cubic yttria (Ia3̄, No. 206), titanium incorporated on the yttrium sublattice (Ti_Y), substitutional site 8a, coordination number 6 with O ligands, mean bond length at the site 2.28 Å by r²SCAN with HSE06 band edges (remark: a further charge may be stable; this method missed its lab check) → max. stable charge state q 1 e
HZO (P1̄, No. 2), silicon incorporated on the hafnium sublattice (Si_Hf), chemically ordered alloy by r²SCAN with HSE06 band edges (remark: the carriers may be the host's own; a charge may not be stable; a further charge may be stable) → max. stable charge state q 4 e
cubic aluminum arsenide, sodium in an interstitial position (Naᵢ) by DD-RSH-CAM (remark: a lower state may be missing; this method missed its lab check) → max. stable charge state q 1 e, lowest stable charge state 0.00 e
diamond (carbon), substitutional lithium impurity (Li_C) by HSE06 → max. stable charge state q 1 e, lowest stable charge state -3 e